Simulation summary

rubidium palladium hydride (Rb₃Pd₂H₃) (I4/mmm, no. 139)
functional: r2SCAN
density: 4.28 g/cm³
energy above competing phases: 31 meV/atom
cohesive energy: 2.43 eV/atom

Sc(ClO₄)(SO₄) (Fmm2, no. 42)
functional: PBE0
volume: 15 Å³/atom

tantalum oxide (Ta₂O₅) (C2/m, no. 12), temperature: 1200
functional: PET-MAD corrected by r2SCAN
mean linear thermal expansion from 300 K to 1200 K in dynamics under a potential corrected by DFT: 2.1 10⁻⁶/K
largest less least expansion among the cell's axes, from 300 K to 1200 K, in dynamics under a potential corrected by DFT: 7.7 10⁻⁶/K
size of the mean linear thermal expansion from 300 to 1200 K: 2.1 10⁻⁶/K

Cs₂PoO₃ (P-3, no. 147)
functional: PBE
formation energy: -1.3 eV/atom

copper chromium oxide (CuCr₂O₇) (C2/c, no. 15)
functional: PBE
density: 2.81 g/cm³
energy above competing phases: -18 meV/atom
cohesive energy: 4.85 eV/atom

Rb₂AgBSe₄ (Cm, no. 8)
functional: r2SCAN+rVV10
magnetic moment: 0.0 μB/atom

trirutile LiNiFeF₆ (P4₂nm, no. 102)
functional: PBE
largest atomic moment: 3.87 μB
magnetisation: 0.34 T
lead of parallel spins over the best other order: -75 meV per magnetic atom

Pa2Mo2O11 (R-3m)
functional: r2SCAN+D4
formation energy: -2.9 eV/atom

lanthanum aluminum bromide (La₂Al₃Br₁₅) (R32, no. 155)
functional: r2SCAN
magnetic moment: 0.0 μB/atom

Ta₂Os₅SiB₂ (P4/mbm, no. 127)
functional: PBE
density: 17.47 g/cm³
energy above competing phases: -63 meV/atom
cohesive energy: 8.01 eV/atom
states at Fermi level: 0.38 per eV per atom

lithium magnesium boride (LiMg₂B) (P-3m1, no. 164)
functional: r2SCAN
density: 1.62 g/cm³
energy above competing phases: 46 meV/atom
cohesive energy: 2.87 eV/atom
states at Fermi level: 0.32 per eV per atom

ordered CoSn₀.₅Ge₀.₅Te (P2₁, no. 4)
functional: PBE
volume: 20 Å³/atom